DFT (PBEsol) run on PdNiCuIn2 [P3m1] finished: DOS within ~0.2 eV of EF = 0.536 states/eV per atom, GH = 32.61 GPa, E_VRH = 89.78 GPa, c11 = 171.6 GPa, c12 = 111.2 GPa, c13 = 76.73 GPa
HISS run on BaCu₄As₂ [R-3m, #166] finished: DOS within ~0.2 eV of EF = 0.112 states/eV per atom
r2SCAN meta-GGA run on Sc₂CoSi₂(100) surface [P4/mbm, #127], 12.2-Å-thick slab finished: DOS within ~0.2 eV of EF = 0.665 states/eV per atom
HSE06 hybrid DFT run on BaIn₂Ga(010) surface [Amm2, #38], 10.1-Å-thick slab (remark: doubtful) finished: DOS within ~0.2 eV of EF = 0.358 states/eV per atom
DFT (PBEsol) run on CaPdAgSi₂, (100) film, t ≈ 10 Å, outermost Ag atoms replaced with Cu finished: DOS within ~0.2 eV of EF = 0.533 states/eV per atom
HSE06 hybrid DFT run on VW8Mo4 [R-3m], (10-11) surface, 7.6 Å film finished: DOS within ~0.2 eV of EF = 0.605 states/eV per atom
HSE03 run on CrP2 [C2/m] finished: DOS within ~0.2 eV of EF = 0.133 states/eV per atom
r2SCAN+rVV10 run on YNi₄ZnSn₂ [R-3m, #166] finished: DOS within ~0.2 eV of EF = 0.544 states/eV per atom
DFT-LDA run on SrPdNiZn(11-20) surface [R3m, #160], 8.5-Å-thick slab finished: DOS within ~0.2 eV of EF = 0.467 states/eV per atom
HSE06 hybrid DFT run on TaPt2 [Immm], (010) surface, 9.8 Å film finished: DOS within ~0.2 eV of EF = 0.532 states/eV per atom
WC run on Ta2Nb [P-3m1], (10-10) surface, 8.0 Å film finished: DOS within ~0.2 eV of EF = 1.504 states/eV per atom
r2SCAN+rVV10 run on Ti₃MoNi₂ [P4/mmm, #123] finished: DOS within ~0.2 eV of EF = 1.071 states/eV per atom
optPBE-vdW run on Zr₄TaN₄ [I4/m, #87] finished: DOS within ~0.2 eV of EF = 0.319 states/eV per atom
HSE12 run on Co₂Al₃(10-11) surface [R-3m, #166], 7.1-Å-thick slab finished: DOS within ~0.2 eV of EF = 0.232 states/eV per atom, spin polarization near the Fermi level = 15.58 %, maximum site-projected spin moment = 1.901 μB
DFT (PBEsol) run on Ag₅Se(10-10) surface [P-62m, #189], 17.5-Å-thick slab finished: DOS within ~0.2 eV of EF = 0.274 states/eV per atom
DFT (PBEsol) run on HfPdSi [P21/m], (010) surface, 7.8 Å film finished: DOS within ~0.2 eV of EF = 0.561 states/eV per atom
HISS run on Pt₅Ni₄(001) surface [C2/m, #12], 7.6-Å-thick slab finished: DOS within ~0.2 eV of EF = 0.371 states/eV per atom, spin polarization near the Fermi level = -44.60 %, maximum site-projected spin moment = 1.441 μB
r2SCAN meta-GGA run on SrCa2Ir [Cmcm], (001) surface, 4.6 Å film finished: DOS within ~0.2 eV of EF = 0.546 states/eV per atom
HSE06 hybrid DFT run on Pt3Au2Cu4 [C2/m] finished: DOS within ~0.2 eV of EF = 0.252 states/eV per atom
DFT (PBEsol) run on Y3PtAu2In3 [P-62m], (10-10) surface, 13.3 Å film (remark: doubtful) finished: DOS within ~0.2 eV of EF = 0.752 states/eV per atom
HSE06 hybrid DFT run on AuAg₄Al(100) surface [Cmmm, #65], 7.8-Å-thick slab finished: DOS within ~0.2 eV of EF = 0.302 states/eV per atom
DFT (PBEsol) run on HfZrCSi, (110) film, thickness t ≈ 12 Å (ordered-cell indices), Ti substitution at the outermost Si sites finished: DOS within ~0.2 eV of EF = 0.596 states/eV per atom, spin polarization near the Fermi level = -4.78 %, maximum site-projected spin moment = 0.997 μB
MS-B86bl run on Mg₄PdAl, (100) film, t ≈ 10 Å, outermost Mg atoms replaced with In finished: DOS within ~0.2 eV of EF = 0.381 states/eV per atom
HLE17 run on Zr₃Ir₂RhAl₃(10-10) surface [P-62m, #189], 6.1-Å-thick slab finished: DOS within ~0.2 eV of EF = 0.756 states/eV per atom
HSE06 hybrid DFT run on Sc₂ZrAl₅(100) surface [I4/mmm, #139], 4.1-Å-thick slab finished: DOS within ~0.2 eV of EF = 0.460 states/eV per atom
HISS run on Nb₂CN(11-20) surface [P3m1, #156], 7.7-Å-thick slab finished: DOS within ~0.2 eV of EF = 0.311 states/eV per atom
r2SCAN meta-GGA run on Zn₂SnAs₃(010) surface [Cc, #9], 6.1-Å-thick slab finished: DOS within ~0.2 eV of EF = 0.857 states/eV per atom
r2SCAN meta-GGA run on TiCoPtGa(100) surface [I-4m2, #119], 7.7-Å-thick slab finished: DOS within ~0.2 eV of EF = 0.613 states/eV per atom
DFT (PBEsol) run on Co₂PtNi₂(10-11) surface [R-3m, #166], 6.7-Å-thick slab finished: DOS within ~0.2 eV of EF = 1.360 states/eV per atom, spin polarization near the Fermi level = -70.38 %, maximum site-projected spin moment = 1.972 μB
r2SCAN+D3(BJ) run on RhZnSb(110) surface [F-43m, #216], 4.3-Å-thick slab (remark: doubtful) finished: DOS within ~0.2 eV of EF = 0.701 states/eV per atom
DFT (PBEsol) run on Pt₃Ag₂ [I4/mmm, #139] finished: DOS within ~0.2 eV of EF = 1.110 states/eV per atom, GH = 55.09 GPa, E_VRH = 151.3 GPa, c11 = 312.2 GPa, c12 = 124.5 GPa, c13 = 170.2 GPa
vdW-DF-cx run on TaSn2S4Se2 [Cm] finished: DOS within ~0.2 eV of EF = 0.229 states/eV per atom